DFT results

| Formula | Symmetry | Case | Theory | Result |
|---|---|---|---|---|
| rutile vanadium dioxide | - | - | DFT (PBEsol) | D(E) averaged from about 0.2 eV below to about 0.2 eV above E_F 0.507 states/eV per atom; spin polarization near the Fermi level 82.60 %; maximum atom-resolved spin moment 1.016 Bohr magnetons |
| Mg2Pb | Fm-3m | (111) surface, 12.0 Å film | DFT (PBE) | D(E) averaged from about 0.2 eV below to about 0.2 eV above E_F 0.084 states/eV per atom |
| Al3In | I4/mmm | (100) surface, 4.2 Å film | r2SCAN meta-GGA | D(E) averaged from about 0.2 eV below to about 0.2 eV above E_F 0.565 states/eV per atom |
| (1 1 0)-oriented orthorhombic CoNiAl2 surface | No. 25 | 6.5 Å thick layer | DFT (PBE) | D(E) averaged from about 0.2 eV below to about 0.2 eV above E_F 1.012 states/eV per atom |